crystal  space group  case  functional  remark  result
monoclinic zirconium oxide  -  Nb_Zr–V_Zr complex, lowest-energy structure on the migration pathway  DFT (PBEsol)  a rival form or path lies close; not checked against measurements  relaxation volume of the defect with charge -3, electron chemical potential at the VBM 6.2 Å³; relaxation volume (charge state -3, electron reservoir at the CBM) 3.4 Å³
bare W(110) surface  -  ordered monolayer of the phosphonic acid C8H19O3P (R-PO(OH)2 → RPO3* + H2, R = octyl), packing density 3.54 molecules/nm², 1 per supercell  r2SCAN+rVV10 on rev-vdW-DF2 geometries  this kind of calculation missed its lab check; such changes were mostly too negative  work function shift relative to the uncoated surface -1.69 eV
gas-phase dissociative electron attachment e⁻ + SiMe3(OPh) → SiMe2(OPh)⁻ + CH3  -  -  ωB97M-V//ωB97X-D3(BJ)  not checked against measurements  thermochemical onset at 0 K 2.65 eV
(01-12) surface of InF3  -  reaction In* + F* + SiI4(g) → InI* + SiFI3(g) at a top In atom (originally bonded to 6 F), 1.17 nm^2 surface supercell  HSE06-D3(BJ)//r2SCAN+rVV10  not checked against measurements  ΔE of ligand uptake -1.19 eV
CO2 adsorbed on Cu(111)  -  -  rev-vdW-DF2  -  ΔE_ZPE upon adsorption 0.01 eV; net Bader charge of the adsorbate -0.05 e; ΔΦ_ads at an area of 0.9 nm² per adsorbate -0.06 eV; highest harmonic vibrational frequency of the adsorbate 2328 1/cm
Al8Mo3  C2/m  stoichiometric, monoclinic cell with β = 101°  r2SCAN + transition-state theory with r2SCAN vibrations  this method missed its lab check on diffusion in compounds; a lower path may exist  -d ln D/d(1/kBT) at 300 °C, D being the net-transport (not tracer) diffusivity of Al along a 3.29 eV; log₁₀ of the a-axis Al diffusivity for net mass transport (not the tracer diffusivity) in cm²/s at 100 °C -45.0; log₁₀ of the a-axis Al diffusivity for net mass transport (not the tracer diffusivity) in cm²/s at 300 °C -29.5; log₁₀ of the a-axis Al diffusivity for net mass transport (not the tracer diffusivity) in cm²/s at 400 °C -25.2; frequency factor D0 for net Al transport along a (not the tracer value) 0.2 cm²/s; activation volume ΔV* of the net-transport diffusion coefficient of Al along a (not the tracer coefficient) 0.85 atomic volumes
bare, unpassivated (001) surface of the C54 polymorph of TiSi2  -  O atom (bonded to Si and Ti of the surface; one of 2 alike) of reacted O3 (split into 3 × O (on Si and Ti)), surface coverage 0.64 nm⁻²  r2SCAN on r2SCAN+rVV10 geometries  the thin slab distorts; the surface is metastable, as it has a lower form; other products may be lower  ground-state partial charge on O from Bader analysis -1.44 e; final-state partial charge on O from Bader analysis, including the charge of the core hole -0.88 e; adsorbate's uptake of Bader electrons in response to core ionisation (overstates the charge transfer) 0.48; range of initial-state O 1s core-level shifts among like atoms (max − min) 0.07 eV
C  Fd-3m  Si on C's site next to interstitial H, charge -1, atom: Si with 1 H at 1.39 Å and 4 C at 1.74 to 1.78 Å, part of the defect  PBEsol ΔSCF on r2SCAN geometries  such values missed their lab check; the frozen core may make Si's shifts 10 to 20% too large  Si 2p XPS chemical shift vs. Si on the C site (q = 0) -2.12 eV
amorphous In-Ga-Zn-O (In:Ga:Zn = 10:1:1)  -  O atom (neighbours In at 2.17 Å (which has 5 O), In at 2.18 Å (7 O), In at 2.23 Å (5 O), In at 2.32 Å (6 O); 2.79 Å from the defect) at an O vacancy holding one H (charge +1; as H on metal; the missing O was bonded to 3 In; nearest metals In at 2.1 Å, In at 2.2 Å, In at 2.3 Å, In at 3.5 Å and In at 3.8 Å)  LAK ΔSCF on r2SCAN geometries  not checked against measurements; a learned potential made the glass; without the cell's charged background, about 0.2 eV higher per unit of positive charge  O 1s core-level binding energy shift relative to the O average in the defect-free film 0.13 eV
appearance of N⁺ from gas-phase NBr under electron impact (co-products: Br + 2 e⁻)  -  -  ωB97M-V//ωB97X-D3(BJ)  not checked against measurements  thermochemical onset at 0 K 16.64 eV
free-standing pristine h-BN monolayer with one Mn adatom  -  at the saddle point for penetration through the sheet  r2SCAN+rVV10  -  structural deformation energy of the sheet 11.91 eV
amorphous WO3 with 4.1 OH/nm² (model of the native oxide on W)  -  MoO2Cl2 adsorbed on a full inhibitor layer of bis(dimethylamino)dimethylsilane (bound by SiMe2(NMe2)2 + 2 H* → SiC4H13N* + C2H7N; 2.0 per nm²), less one molecule per cell,, simulation cell cross-section 1.46 nm²  r2SCAN+rVV10  one patch of a glass that a learned potential made  shortest distance from the molecule's Cl to the surface's H 1.99 angstrom; shortest distance from the molecule's O to the surface's W 2.16 angstrom; shortest distance from the molecule's Mo to the surface's O 1.84 angstrom; elevation of the precursor's Mo above the highest non-hydrogen atom of the undisturbed layer -1.4 angstrom; net Bader charge of the adsorbed molecule -0.33 e
one Cs adatom on free-standing monolayer 1H-MoS2 with a 21.8° pentagon-heptagon tilt boundary containing Mo-Mo bonds  -  -  RPBE on r2SCAN+rVV10 geometries  the same calculation in r2SCAN+rVV10 missed its lab check  adsorption energy at the most stable site, relative to the isolated atom (positive = bound) 2.73 eV; energy at the top of the pass-through barrier, relative to the atom far from the sheet 6.14 eV; most favourable site energy, adatom on the perfect sheet taken as zero -1.35 eV; energy relative to an adatom on the pristine sheet at the transition state for passing through 7.52 eV
tetragonal (P42/nmc) HfO2 with Zr on 25% of the cation sites, with the dopants filling adjacent cation planes in turn, normal to the polar phase's b axis  -  stress-free, Hf24Zr8O64 cell  HSE06 hybrid DFT  not checked against measurements  average high-frequency dielectric constant ε∞ 4.54
wurtzite Al0.75Sc0.25N containing 8.33 at.% boron relative to total cations  -  σ = 0, monodomain, single SQS configuration, Al32Sc12B4N48  DFT-LDA  not checked against measurements  33 component of the piezoelectric stress tensor e 2.52 C/m2; 31 component of the piezoelectric stress tensor e -0.61 C/m2; 15 component of the piezoelectric stress tensor e -0.27 C/m2; e31,f piezoelectric coefficient of a substrate-clamped film -2.03 C/m2
β-silicon nitride  -  As_Si defect, q = +1, w/o free-carrier scattering, directional avg.  HSE06 (partly with r2SCAN force constants) + T-matrix and Boltzmann transport  the same calculation in r2SCAN missed its lab check on dopants that give free carriers; the defect's scattering is probably a little low; this method makes the pure crystal's conductivity far too high; a defect's relative effect may be much too large  critical defect concentration for a 10% drop in κL at 300 K 9.8e+18 per cm³; critical defect concentration for a 50% drop in κL at 300 K 1.4e+20 per cm³
bare Ru(0001) versus amorphous Si3N4 with 4.3 NH2 and 4.3 NH per nm²  -  initial uptake of tricarbonyl(2,3-dimethylbutadiene)ruthenium after the inhibitor aniline (100 Pa; a full layer wherever it stays), precursor at 10 Pa  transition-state theory on rev-vdW-DF2//r2SCAN+rVV10 (no better than guessing on published processes)  this method missed its lab check on sticking probabilities; first steps on ideal surfaces, not a film's selectivity; one patch of a glass that a learned potential made; the slab has a lower form; this approach missed its lab check on selectivity; uptake on Ru(0001) may be too high  log10(R_Ru(0001)/R_Si3N4) for uptake at 150 °C 17.5; log10(R_Ru(0001)/R_Si3N4) for uptake at 250 °C 15.0; log10(R_Ru(0001)/R_Si3N4) for uptake at 350 °C 13.3
the reaction CCHCHCHCH(C)O* + O* → CCHCCHCH(C)O* + OH* on Ru(10-15)  -  -  harmonic transition-state theory on RPBE//rev-vdW-DF2  a much lower path may exist  common logarithm of the rate constant of the forward reaction in s⁻¹ per site, at 200 °C and unit coverages -9.1; common logarithm of the rate constant of the forward reaction in s⁻¹ per site, at 300 °C and unit coverages -5.2; common logarithm of the rate constant of the forward reaction in s⁻¹ per site, at 400 °C and unit coverages -2.5; log10 of the backward rate constant in site⁻¹ s⁻¹ at 300 °C and unit coverages 2.2
NiAl  Pm-3m  Ge on Ni's site at the antiphase boundary on (110), with a shift of 1/2[1-11], after sliding sideways from the ideal structure  r2SCAN meta-GGA  -  nearest-neighbour distance of Ge at the site closest to the fault plane 2.444 angstrom; net atomic charge of Ge from Bader analysis, far from the fault -1.64 e; shortest interatomic distance to Ge at a site far from the fault 2.585 angstrom; V_rel (far from the fault) 7.4 Å³
the gas-phase ion-pair formation e⁻ + MnMe(CO)2 → MnMe(CO)⁻ + CO⁺ + e⁻  -  -  CCSD(T)//ωB97X-D3(BJ)  not checked against measurements  thermochemical onset at 0 K 13.83 eV
surface reaction CH3OH_ads → CH2OH_ads + H_ads on Mo(110) with 2.7 × 10¹⁴ cm⁻² of preadsorbed CH2CHCH2  -  cell cross-section 1.12 nm^2  rev-vdW-DF2  this method missed its lab check on clean surfaces' barriers  barrier height from the adsorbed reactant to the transition state 0.82 eV; ETS − E(separately adsorbed products) 1.20 eV; change in apparent activation energy relative to the clean surface, both measured from the gas phase 0.32 eV
gas-phase reaction SiH3Me → SiH2 + CH4  -  -  ωB97M-V//PBE0-D3(BJ)  -  ΔH_298K for the reaction 218.6 kJ/mol; ΔGr at 298 K and 1 bar 177 kJ/mol; ΔGr at 500 K and 1 bar 150 kJ/mol; ΔGr at 700 K and 1 bar 123 kJ/mol
gas-phase dissociation Ge2 → Ge + Ge  -  parent molecule: digermanium  ωB97M-V//ωB97X-D3(BJ)  not checked against measurements; an atom's spin-orbit lowering may be too small  bond dissociation energy D_0 2.59 eV
Sr3Ir4Sn4  I-43m  cell and coordinates from the r²SCAN meta-GGA  DFT (PBEsol)  -  vF (Fermi-surface average) 2.69 ×10⁵ m/s